Computed values

RPBE gives N-doped Σ7 (321)[-111] symmetric tilt grain boundary in fcc Cu (one solute per 0.96 nm² of boundary area) (remark: the same calculation in r2SCAN missed its lab check) a segregation energy at the most stable site, relative to an interstitial site in bulk Cu (negative = favorable segregation) of -0.46 eV.
r2SCAN gives N at the coincidence interface of Cu(111) with N-terminated wurtzite AlN(000-1) (substituting for Cu 1.8 Å from the interface plane, one solute atom per 0.72 nm², matched at 13:9 surface cells, rotated by 13.9°, AlN strained by -2.2% and -2.2%) (remark: not checked against measurements; an idealized interface, with no sites tried inside the AlN; the cell's two interfaces act on each other across the thin layer; the solute relaxes over 1 Å off that site) an E_seg vs. interstitial solute in bulk Cu (E_seg < 0: segregation favored) of -0.20 eV.
r2SCAN predicts that O at the Cu(111)/TiN(111) coincidence interface with Ti-terminated TiN (substituting for Cu on the interface plane, one solute atom per 0.66 nm², matched at 4:3 surface cells, rotated by 30°, TiN strained by -2.4% and -2.4%) (remark: not checked against measurements; an idealized interface, with no sites tried inside the TiN; the solute relaxes over 1 Å off that site) has an E_seg vs. interstitial solute in bulk Cu (E_seg < 0: segregation favored) of -2.35 eV.
r2SCAN gives interfacial N in the Cu(111)/TaN(111) coincidence cell (rocksalt TaN terminated by Ta) (preferred interstitial site, one solute in every 0.72 nm², 13:9 surface cells coincident, 13.9° twist, TaN lattice strained by -2.3% and -2.3%) (remark: not checked against measurements; an idealized interface, with no sites tried inside the TaN; the partner has distorted) an E_seg vs. interstitial solute in bulk Cu (E_seg < 0: segregation favored) of -2.78 eV.